Calculated properties

compound, symmetry, case, method, remark, E_surf [J/m²]
Au2Al, Fm-3m, "(110) surface, 4.2 Å film", PET-OMAD-S (machine-learned potential), -, 0.96
Pt2NiGe4 (11-20), R-3m, 3.9-Å-thick slab, HSE, doubtful: it includes the strain energy of another functional's geometry, 1.04
WRh (110), P4/mmm, 7.7-Å-thick slab, r²SCAN+rVV10, doubtful: it includes the strain energy of another functional's geometry, 3.67
Ni3Sn2Sb (110), Cmcm, 5.9-Å-thick slab, BEEF-vdW, doubtful: it includes the strain energy of another functional's geometry, 1.12
BaRhCu2 (11-20), R3m, 6.4-Å-thick slab, GGA-PBEsol, -, 1.10
Sc4Zn (101), I4/mmm, 9.6-Å-thick slab, rev-vdW-DF2, doubtful: it includes the strain energy of another functional's geometry, 1.48
FePt2Au (11-20), R-3m, 4.1-Å-thick slab, HSE12s, doubtful: it includes the strain energy of another functional's geometry, 1.50
HfPdIn (10-10), P-62m, 13.1-Å-thick slab, LDA, doubtful: it includes the strain energy of another functional's geometry, 2.09
BaCa6 (10-10), R-3, 9.5-Å-thick slab, r²SCAN, doubtful: it includes the strain energy of another functional's geometry, 0.49
Cu3Sn2Bi, P63/mmc, "(10-10) surface, 7.3 Å film", HISS, doubtful: it includes the strain energy of another functional's geometry, 0.57
Y2PdGa (110), Fm-3m, 12.4-Å-thick slab, MACE-MPA-0 (machine-learned potential), -, 0.91
yttrium orthoaluminate (YAlO3), Pmc2_1, "(110) surface, 11.8-Å-thick slab", vdW-DF, doubtful: it includes the strain energy of another functional's geometry, 1.54
Sc3HfC2Sb2, P3m1, "(11-20) surface, 8.4 Å film", N12, doubtful: it includes the strain energy of another functional's geometry, 1.70
Pt5Ni4Cu, P4/mmm, "(110) surface, 7.6 Å film", HSE, doubtful: it includes the strain energy of another functional's geometry, 1.80
Pt2Pd7 (10-10), P-62m, 6.6-Å-thick slab, PET-OMAD-S (machine-learned potential), -, 1.62
Ti2AgCu3, P3m1, "(11-20) surface, 6.7 Å film", r²SCAN, -, 1.41